Cd8Se7Te (space group P1), neutral cadmium vacancy (site 3 of 8), supercell size: 32 atoms, reference: pure elements / PBEsol (remark: doubtful: it includes the strain energy of another functional's geometry) / defect formation enthalpy ΔHf: 3.37 eV
InGaZnO4 (space group Imma), neutral oxygen vacancy (next to 1 Ga, 2 In and 1 Zn), supercell size: 28 atoms, reference: pure elements / PBE (remark: doubtful: it includes the strain energy of another functional's geometry) / defect formation enthalpy ΔHf: 3.80 eV
HfZrC2 (space group P4/mmm), neutral hafnium vacancy, supercell size: 32 atoms, reference: pure elements / PET-MAD-S 1.6 (machine-learned potential) / defect formation enthalpy ΔHf: 9.17 eV
InGaN2 (space group R3m), neutral gallium vacancy, supercell size: 28 atoms, reference: pure elements / MACE-MPA-0+D3(BJ) (machine-learned potential) / defect formation enthalpy ΔHf: 6.56 eV
MgZnO2 (space group P3m1), neutral zinc vacancy, +2% biaxial (0001) strain, 36-atom supercell, elemental reference states / PET-OMat-S (machine-learned potential) / defect formation enthalpy ΔHf: 5.51 eV
rutile SnO2 (space group P42/mnm), neutral tin vacancy, O-rich environment, 24 atoms per supercell / PBE+D3(BJ) (remark: doubtful: it includes the strain energy of another functional's geometry) / defect formation enthalpy ΔHf: 7.04 eV
PtSSe (space group P-3m1), neutral hydrogen in an interstitial position, supercell size: 24 atoms, reference: pure elements / vdW-DF-C09 (remark: doubtful: it includes the strain energy of another functional's geometry) / defect formation enthalpy ΔHf: 0.67 eV
GaAlNP (space group P3m1), neutral gallium vacancy (next to 1 N and 3 P), biaxially strained by -1% in the (0001) plane (ordered-cell indices), supercell of 32 atoms, chemical potentials of the pure elements / RPBE (remark: doubtful: it includes the strain energy of another functional's geometry) / defect formation enthalpy ΔHf: -1.76 eV
ScInN2 (space group P2/m), neutral indium vacancy (site 1 of 2), supercell size: 24 atoms, reference: pure elements / LDA (remark: doubtful: it includes the strain energy of another functional's geometry) / defect formation enthalpy ΔHf: 5.00 eV
Zn2SeTe (space group P3m1), neutral tellurium vacancy, supercell size: 36 atoms, reference: pure elements / PBE / defect formation enthalpy ΔHf: 2.63 eV
CsAlO2 (space group Fd-3m), neutral Al vacancy, 32-atom cell, from the pure elements / MACE-MPA-0 (machine-learned potential) / defect formation enthalpy ΔHf: 12.16 eV
B3 BeSe, neutral lithium in an interstitial position, Se-rich environment, 54 atoms per supercell / PBEsol (remark: doubtful) / defect formation enthalpy ΔHf: 1.18 eV